formula & case & method & remark & result \\
\hline
bilayer of PtSSe (S-Pt-Se from the bottom) midway between AbC AcB and AbC BaC stacking & bottom-up stacking notation, uppercase anions & r²SCAN+rVV10 & not checked against measurements & energy relative to AbC AcB stacking 19.34 meV per unit cell; interlayer spacing between the facing atomic planes 3.087 Å; electrostatic potential step (vacuum above minus below) 1272.3 mV \\
HfSSe on ZrS2 with the Se plane at the interface (Se-Hf-S upward), AbC CbA stacking & stacking order: bottom → top, anions: uppercase, in-plane lattices: strained to match & optB86b-vdW & not checked against measurements; sensitive to the choice of valence shells & energy relative to AbC AcB stacking 66.06 meV per unit cell; interlayer spacing between the facing atomic planes 3.541 Å \\
antiparallel bilayer of CdI2-type CaBr2 in AbC CbA stacking & bottom-up stacking notation, uppercase anions & HSE06-D3(BJ) on r²SCAN+rVV10 geometries & not checked against measurements; sensitive to the layer spacing, which this method didn't relax & energy relative to AbC AcB stacking 92.87 meV per unit cell \\
HfSSe (Se-Hf-S from the top) on SnS2 halfway between AbC AcB and AbC BaC stacking & stacking order: bottom → top, anions: uppercase, in-plane lattices: strained to match & HSE06-D3(BJ) on r²SCAN+rVV10 geometries & not checked against measurements; sensitive to the layer spacing, which this method didn't relax & energy relative to AbC AcB stacking 13.84 meV per unit cell \\
a bilayer of HfSSe (Se-Hf-S from the bottom) on HfSSe (S-Hf-Se from the bottom) in AbC CbA stacking & sites lettered from the bottom, anions in capitals & rev-vdW-DF2 & not checked against measurements; sensitive to the choice of valence shells & energy relative to AbC AcB stacking 68.63 meV per unit cell; interlayer spacing between the facing atomic planes 3.646 Å \\
HfSSe/HfSe2 heterobilayer (HfSSe on top, Se-Hf-S from the bottom) with the top layer slid 5/6 of the long cell diagonal from AbC CbA stacking & strain-matched to a common lattice, stacking letters run upward with anion sites capitalized, AbC AcB falls at 1/3 & r²SCAN+rVV10 & not checked against measurements & energy relative to AbC AcB stacking 41.94 meV per unit cell; interlayer spacing between the facing atomic planes 3.500 Å; electrostatic potential step (vacuum above minus below) 58.0 mV \\
PtSSe (S-Pt-Se upward) on SnS2, AbC BaC stacked heterobilayer & stacking order: bottom → top, anions: uppercase, in-plane lattices: strained to match & HSE06-D3(BJ) on r²SCAN+rVV10 geometries & not checked against measurements; sensitive to the layer spacing, which this method didn't relax & energy relative to AbC AcB stacking -8.38 meV per unit cell \\
antiparallel bilayer of CdCl2 on SnSe2 with its upper layer shifted 7/12 of the cell's long diagonal from AbC CbA stacking & strain-matched to a common lattice, stacking letters run upward with anion sites capitalized, AbC AcB falls at 1/3 & r²SCAN+rVV10 & not checked against measurements & energy relative to AbC AcB stacking 9.06 meV per unit cell; interlayer spacing between the facing atomic planes 3.198 Å; electrostatic potential step (vacuum above minus below) 64.9 mV \\